With r2SCAN+rVV10//rev-vdW-DF2, we obtain for Al(acac) adsorbed on Rh(100) (acac: acetylacetonate) (remark: the same calculation in rev-vdW-DF2 missed its lab check) a formation energy referenced to solid Al and gas-phase CH4, H2O and H2 of 1.57 eV.

With RPBE//r2SCAN+rVV10, we obtain for the reaction B(C2H5)3(g) + NH2* → NH(B(C2H5)2)* + C2H6(g) (exchange with a surface group; the two bonds swap partners) at a surface In atom on H/InN(0001), with the reaction site excluded from the H coverage (H on three top atoms in four, a neighbouring In bears H, 1.30 nm² cell) (remark: not checked against measurements; the surface rearranged as it relaxed) an adsorption energy before reaction (negative if bound) of 0.20 eV, a reaction energy after desorption of the gaseous product, relative to the separated reactants of -0.44 eV, a reaction energy from separated reactants to adsorbed products, before desorption of -0.29 eV and a desorption energy E_des (gaseous product) of -0.15 eV.

Calculations on an In atom (bonded to 6 O; 3.61 Å from the defect) at interstitial H (charge -1; as a hydroxyl; nearest metals Ga at 2.2 Å, Zn at 2.4 Å, Zn at 2.5 Å, Ga at 2.5 Å and Zn at 2.6 Å) in amorphous In-Ga-Zn-O (In:Ga:Zn = 1:2:1) with r2SCAN (remark: not checked against measurements; a learned potential made the glass; metals trap two of the electrons, and in HSE06 such forms are almost never as stable as charge +1; includes a lasting rearrangement of the glass; without the cell's charged background, about 0.2 eV higher per unit of positive charge; with the core hole its sign may differ) yield an In 1s BE shift (initial state only) vs. mean In BE of the defect-free film of 0.06 eV and an initial-state ΔBE(In 1s) vs. the same atom without the defect of 0.22 eV.

Calculations on an F atom (in F3Si; bonded to Si; one of 3 alike) of reacted SiF4 (split into F3Si (on Ge) and F (on Si)) on bare Si0.5Ge0.5(100) in the p(2×2) buckled-dimer reconstruction (coverage 0.82 per nm²) with r2SCAN ΔSCF on r2SCAN+rVV10 geometries (remark: not checked against measurements; one random arrangement of the alloy; other products may be lower) yield a F 1s binding energy minus that of F bonded to Si in gaseous SiF4 of -2.87 eV, an initial-state contribution to the F 1s core-level shift relative to F bonded to Si in gas-phase SiF4 of -0.62 eV and a final-state relaxation contribution to the F 1s chemical shift from fluorine bonded to silicon in the free SiF4 molecule of -2.25 eV.

With r2SCAN, we obtain for the V_Nb–O complex in columbium carbide (space group Fm-3m, #225) (O next to 5 Nb, host C displaced off the lattice sites) (remark: not checked against measurements) a binding energy E_b between the vacancy and the O interstitial (zero-point vibrations omitted, positive if binding is favourable) of 3.70 eV and an E_b of interstitial O to the vacancy (with ZPE, E_b > 0 for attraction) of 3.70 eV.

Calculations on a Zn atom (bonded to 4 O; 2.72 Å from the defect) at an O vacancy (charge 0; the missing O was bonded to 1 Ga and 3 Zn; nearest metals Ga at 1.6 Å, Zn at 1.7 Å, Zn at 1.8 Å, Zn at 2.7 Å and Zn at 3.0 Å) in amorphous In-Ga-Zn-O (In:Ga:Zn = 1:3:6) with r2SCAN (remark: not checked against measurements; a learned potential made the glass; with the core hole its sign may differ) yield a Zn 1s BE shift (initial state only) vs. mean Zn BE of the defect-free film of 0.67 eV and an initial-state ΔBE(Zn 1s) vs. the same atom without the defect of 0.29 eV.

Calculations on a Si atom (in a molecule with no bond to the surface; bonded to N and 3 C) of intact adsorbed SiMe3(NEt2) on hydroxylated α-Al2O3(0001) (15.3 bridging OH/nm²) (coverage 0.73 per nm²) with r2SCAN ΔSCF on r2SCAN+rVV10 geometries (remark: its lab check passed, but had no case like this) yield a Si 2p3/2 BE (vs. E_vac of the adsorbate-free surface, one-point calibration to experiment) of 105.15 eV.

Calculations on a Si atom (bonded to 3 O at 1.65 to 1.69 Å and 1 Si at 2.56 Å; 1.4 Å from the defect's centre; 5.6 Å into the amorphous SiO2 from the interface at the Si face (0001) of 4H-SiC) at an O vacancy (charge 0; 5.4 Å into the amorphous SiO2 from the interface at the C face (000-1) of 4H-SiC) in a stack of nitrided SiO2 on the 4H-SiC{0001} faces with HSE06 (remark: one small model of the interface) yield an IAO-derived net atomic charge q(Si) in the ground state of 1.41 e.

Calculations on an O atom (of a hydroxyl; neighbours Ga at 1.88 Å (which has 4 O), Zn at 2.17 Å (4 O); H at 0.972 Å; 0.97 Å from the defect) at interstitial H (charge +1; as a hydroxyl; nearest metals Ga at 2.4 Å, Zn at 2.7 Å, Zn at 2.9 Å, Zn at 2.9 Å and Ga at 3.1 Å) in low-density amorphous InGaZnO4 (5.24 g/cm³) (1 eV broadening, energy scale calibrated to ZnO's measured peak) with LAK with a full core hole on r2SCAN geometries (remark: not checked against measurements; a learned potential made the glass) yield a X-ray absorption cross section at the single peak of the oxygen K edge of 1.51 Mb.

Calculations on an O atom (bonded to 2 Ga and 1 Zn; 3.34 Å from the defect) at an O vacancy with one H 3.9 Å away (charge +1; as H on metal; the missing O was bonded to 3 Ga; the metals nearest to the vacant site are Ga at 1.8 Å, Ga at 2.1 Å, Ga at 2.4 Å, Ga at 2.9 Å and Ga at 3.2 Å) in amorphous oxide of Ga and Zn in the atomic ratio 5:1 with HSE06 on r2SCAN geometries (remark: such values missed their lab check; a learned potential made the glass) yield a ¹⁷O quadrupolar coupling constant C_Q of 6.18 MHz.

Calculations on the reaction Al(CH3CH(CH2)CH3)3* → Al(CH3CH(CH2)CH3)2* + CH3CH(CH2)CH3* on Al-terminated NiAl(100) with RPBE//rev-vdW-DF2 (remark: this method puts whole depositions too far uphill) yield a reaction energy with each species adsorbed separately of -1.28 eV.

With PBEsol ΔSCF on r2SCAN geometries, we obtain for Mg on Al's site next to interstitial H in rhombohedral LaAlO3 (space group R-3c) (charge 0, atom: O with 1 H at 0.99 Å, 1 Al at 1.90 Å, 1 Mg at 2.10 Å and 4 La at 2.56 to 2.98 Å, 1.0 Å from the defect) (remark: such values missed their lab check) an E_B(O 1s) − E_B(O 1s, perfect crystal) of 1.99 eV.

Calculations on Si–N bond cleavage in SiF3-N(CH3)SiH3 (a cluster model of SiCN) by HF together with H3O⁺ in aqueous solution (3 further explicit waters, etchant at 1 mol/L, its parts already together, associative path) with r2SCAN-D4/SMD//B3LYP-D4 (remark: this method missed its lab check; the change with temperature is unreliable; rough, as its top isn't a saddle; ωB97M-V's Si-N barriers are far below those from measured etch rates) yield a log10 of the reaction rate per bond in 1/s from the Eyring equation at 80 °C with the preassociated etchant complex at 1 M of 4.0.

With rev-vdW-DF2 on r2SCAN+rVV10 geometries, we obtain for the reaction In-O + H2 → In-H + H-O of one molecule with one In-O bond in amorphous In2O3 (at one 2.24 Å bond picked as typical, with the attacked In bonded to 6 O, and the leaving O to 4 In at angles of 97°, 99° and 111° to the bond) (remark: not checked against measurements; a learned potential made the glass; the search is unsure in glasses with a metal) a pre-reaction complex (PRC) formation energy from the free gas molecule and the empty glass host of 1.41 eV.

With r2SCAN molecular dynamics, we obtain for one impact of a neutral 5 eV O atom on pristine TiN(100) (incident along the normal, aimed at a point 0.1 Å from the highest Ti atom, on a line that passes 0.10 Å from Ti 0.2 Å below the top and 0.10 Å from N 2.2 Å below the top, slab at 0 K, depths below the host's highest atom, negative above it) (remark: the total energy wasn't well conserved; one trajectory, not a mean) an E_kin,slab(t = 43.3 fs) of 0.89 eV and an E_kin,slab(t = 84.2 fs) of 1.60 eV.

With r2SCAN-D4/SMD//B3LYP-D4, we obtain for the aqueous cleavage of the Si-C bond of SiF3-CH2SiH3 (a cluster model of SiC or SiCO) by HF with H3O⁺ (3 further explicit waters, etchant at 1 mol/L, its parts already together, associative path) (remark: this method missed its lab check) a Gibbs energy change ΔG for forming the prereaction complex from the separated reactants at 25 °C of 29.3 kJ/mol, a Gibbs free energy of the first transition state (Si-F bond formation and H transfer) relative to the separated reactants at 25 °C of 48.3 kJ/mol, a ΔG of the adduct intermediate with respect to the separate reactants at 25 °C of 36.8 kJ/mol, a G(TS2) − ΣG(isolated reactants) for Si–C bond breaking with H transfer at 25 °C of 139.3 kJ/mol and a Gibbs free energy change from the separated reactants to the product complex at 25 °C of -39.1 kJ/mol.

With rev-vdW-DF2, we obtain for the band of the C-H stretch of CH bonded to two C and Mg (5 modes per cell) at the reacting site after the step O-SiMe3* + MgCp2 → O-Mg(C5H5)* + Si(C5H5)Me3 (earlier: SiMe3(NMe2) binds at O-H and loses NMe2 as HNMe2) on hydroxylated (101) face of α-cristobalite SiO2 with 4.9 OH nm⁻² present as single silanols (1.6 nm² cell) (remark: not checked against measurements; the product may have lower forms) a surface-normal component of the infrared intensity per cell of 1.1 km/mol.

Calculations on a niobium–strontium defect pair (Nb_Zr–Sr_Zr) in monoclinic zirconium(IV) oxide (charge 0, spin 1/2, about C1 symmetry, nucleus: Zr with 7 O at 2.04 to 2.32 Å, 3.91 Å from the atom with the most spin) with PBEsol on HSE06 geometries (remark: this charge is never the stable one; the isotropic part is numerically unsure by about 3 MHz; the isotropic part lacks core polarization) yield an a_iso(⁹¹Zr) of -4.30 MHz.

Calculations on gaseous Hf(OH)2 (name: dihydroxohafnium) with G0W0@ωB97X-D3(BJ)//ωB97X-D3(BJ) (remark: not checked against measurements) yield a binding energy of occupied level 1, counted from the highest, with levels of like energy grouped of 6.8 eV, a binding energy of occupied level 2, counted from the highest, with levels of like energy grouped of 12.0 eV, a binding energy of occupied level 3, counted from the highest, with levels of like energy grouped of 12.6 eV, a binding energy of occupied level 4, counted from the highest, with levels of like energy grouped of 16.2 eV, a binding energy of occupied level 5, counted from the highest, with levels of like energy grouped of 17.9 eV and a binding energy of occupied level 6, counted from the highest, with levels of like energy grouped of 30.2 eV.

With r2SCAN ΔSCF, we obtain for the O atom (of those within 4 Å) whose 1s level changes most at an O vacancy (charge 0) in amorphous In-Ga-Zn-O (In:Ga:Zn = 10:1:1) (remark: not checked against measurements; a learned potential made the glass; some sites may ionize in a larger cell; some sites aren't minima in HSE06; some sites include a lasting rearrangement of the glass) an O 1s XPS binding-energy shift from the element's average in the defect-free film (mean over the 8 sites 4-fold coordinated by In) of -0.02 eV.

Calculations on the surface reaction CH3CH2OH_ads → CH2CH2OH_ads + H_ads on Ru(0001) with 11.8 × 10¹⁴ cm⁻² of preadsorbed F (1.02 nm² cell) with rev-vdW-DF2 (remark: not checked against measurements) yield a reaction energy with each species adsorbed separately of 1.45 eV.

With r2SCAN+rVV10, we obtain for the reaction Si-O + H2S → Si-SH + H-O of one molecule with one Si-O bond in Si32C16O48H32 supercell representing OSG (SiCOH) with one CH2 bridge per three oxygen bridges (at one 1.62 Å bond picked as typical, with the attacked Si bonded to 3 O and 1 C, and the leaving O to 2 Si at an angle of 133° to the bond, with the molecule beside it, before it reacts) (remark: the glass is a bond-switching model) a distance between the attacked Si and the leaving O of 1.63 Å, a distance from the molecule-derived S to the attacked Si site of 4.92 Å, a distance between the S of the molecule and the transferred H of 1.34 Å and a distance between the leaving O and the transferred H of 2.94 Å.

Calculations on the gas-phase pre-insertion complex of MoOCl3 and SiF2 leading to MoO(SiClF2)Cl2 (doublet) with ωB97X-D3(BJ) yield a S_rel (298 K, 1 bar, separated reactants as zero) of -176.7 J/(mol K), a Mo···F separation in the additional bonding contact between the reactants of 2.14 Å, a Mayer bond order of the additional Mo–F bond between the two reactants of 0.29, a sum of Hirshfeld charges on the atoms of the first reactant of 0.04 e and an integrated spin density on the atoms of reactant 1 of 0.98.

With ωB97M-V/SMD//B3LYP-D4, we obtain for the aqueous cleavage of the Hf-O bond of HfF3-OSi(OH)3 (a cluster model of a silicate of Hf) by HF2⁻ (3 further explicit waters, etchant at 1 mol/L, a path on which the metal first binds the new group) (remark: this method missed its lab check; in ωB97M-V/SMD it lies below a neighboring minimum, so is no barrier from that side; includes the metal's uptake of water; the metal may hold too few waters; forms with a further bridge, which can be much lower, were left out) a TS3 free energy referenced to the free reactants (H transfer, 25 °C) of -142.5 kJ/mol.

Calculations on an ordered alloy formed by replacing 1 out of every 8 Ga atoms with Sc in gallium mononitride (space group P63mc, #186) (wurtzite structure, neutral Ga7ScN8 cell of symmetry P3m1, in tension along [0001], other stresses relaxed) with HSE06 on r2SCAN geometries (remark: on a coarse k-mesh that may miss the band edges) yield a bandgap between the highest occupied and lowest unoccupied states at the maximum of the r2SCAN stress–strain curve (zero if the guest species contributes free carriers) of 2.10 eV.

With LDA on r2SCAN+rVV10 geometries, we obtain for free-standing wz-ZnO(0001) (bulk space group P6_3mc, thickness of 7 cation layers) (2×2 cell, with 2 × (OH⁻ added on the positive face and H⁺ added on the negative face), doped with 1 Be for Zn per 36 Å² cell, dopants in the outermost cation layer at the polarization's positive face) (remark: not checked against measurements; sensitive to the arrangement of H) a ΔE_vac(doped) − ΔE_vac(undoped) with ΔE_vac taken as positive minus negative polar face of 0.89 eV.

Calculations on the reaction MoO2I2 + HN(CH3)2 → MoO2(N(CH3)2)I + HI in the gas phase with r2SCAN-D4//ωB97X-D3(BJ) (remark: the same calculation in ωB97M-V missed its lab check on transition metals' reaction enthalpies) yield a heat of reaction ΔH at 298 K of 8.2 kJ/mol.

Calculations on a scandium–tantalum defect pair (Sc_Hf–Ta_Hf) in baddeleyite-type hafnium(IV) oxide (charge +1, spin 1/2, about C1 symmetry, nucleus: O with 2 Hf at 2.14 to 2.24 Å and 1 Sc at 2.19 Å, with the most spin) with HSE06 yield a spin-up minus spin-down p occupation in the atom's PAW sphere of 0.658 electrons.

Calculations on the gas-phase dissociation GaMe2(iPr-amd)⁻ → GaMe(iPr-amd)⁻ + CH3 (iPr-amd: N,N'-diisopropylacetamidinato) with ωB97M-V//ωB97X-D3(BJ) (remark: not checked against measurements; the ion is at best metastable; a dipole-bound anion wouldn't show in this basis) yield a dissociation energy at 0 K of 1.60 eV.

Calculations on the ligand transfer F* + Al(CH3)3 → CH3* + AlF(CH3)2, which hands CH3 to a top Zr atom (originally bonded to 6 F; already with 1 CH3 in place of as many F) on β-ZrF4(100) slab (1.54 nm² cell) with r2SCAN+rVV10 (remark: this method missed its lab check on barriers; a lower path may exist) yield a barrier height measured from the adsorbed state of 0.53 eV, a saddle-point energy relative to the separated reactants of -0.63 eV and an energy barrier of the back reaction from the adsorbed products of 0.13 eV.

Calculations on a carbon–gallium defect pair (C_O–Ga_i) in beta-gallium sesquioxide (in its lowest form at each charge) with DD-r2SCAN (remark: not checked against measurements) yield a relaxation volume in charge state +1 with the Fermi level at the valence band maximum of 20.9 Å^3, a relaxation volume at charge +1, Fermi level at the bottom of the conduction band of 28.1 Å^3, a change in formation energy per unit tensile biaxial strain in the (001) plane for charge state +1 with the Fermi level at the valence band maximum of -312 meV/% and a slope of defect formation energy vs. tensile strain, uniaxial stress along [100], charge +1, Fermi level at the valence band edge of -151 meV/%.

With HSE06 ΔSCF on r2SCAN geometries, we obtain for an In atom (with a share of the trapped electrons; neighbours O at 2.14, 2.15, 2.16 and 2.25 Å; nearest metal Zn at 2.55 Å; 2.93 Å from the defect) at interstitial H (charge -1; as a hydroxyl; nearest metals Ga at 2.5 Å, In at 2.7 Å, Ga at 2.7 Å, In at 2.9 Å and Ga at 3.1 Å) in amorphous In-Ga-Zn-O (In:Ga:Zn = 3:1:1) (remark: not checked against measurements; a learned potential made the glass; it may ionize in a larger cell; metals trap two of the electrons, and in HSE06 such forms are almost never as stable as charge +1; includes a lasting rearrangement of the glass; without the cell's charged background, about 0.2 eV higher per unit of positive charge) an In 3d core-level binding energy shift relative to the In average in the defect-free film of -0.57 eV.